Simulation summary

According to r²SCAN, the 11 O atoms (those within 4 Å of the defect) at an O vacancy (charge +2; the missing O was bonded to 1 In, 1 Ga and 1 Zn; nearest metals Zn at 2.4 Å, In at 2.5 Å, Ga at 2.7 Å, Zn at 3.0 Å and In at 3.2 Å) in amorphous InGaZnO₄ with a low mass density of 5.53 g cm⁻³ (remark: not checked against measurements; a learned potential made the glass; without the cell's charged background, about 0.2 eV higher per unit of positive charge) has a mean O 1s binding energy shift in the initial-state approximation, relative to the same atoms without the defect of 0.13 eV.